| formula | system | method | remark | log10 of the uptake rate on Cu(111) over that on hydroxylated Si3N4 (150 °C) | log10 of the uptake rate on Cu(111) over that on hydroxylated Si3N4 (250 °C) |
|---|---|---|---|---|---|
| clean Cu(111) versus β-Si3N4(0001) with surface densities of 6.0 nm⁻² OH and 6.0 nm⁻² NH | initial uptake of tetrakis(tert-butoxo)hafnium with no inhibitor, precursor partial pressure 10 Pa | transition-state theory on r2SCAN+rVV10 (no better than guessing on published processes) | this method missed its lab check on sticking probabilities; first steps on ideal surfaces, not a film's selectivity; the slab has a lower form; this approach missed its lab check on selectivity | 2.1 | 2.7 |